Calculated properties

crystal  space group  functional  remark  ΔH_mix relative to SnSiO4 (P2) and SnGeO4 (P2) [meV atom⁻¹]
Sn3Si2GeO12  P1  WC  doubtful: it includes the strain energy of another functional's geometry  2.846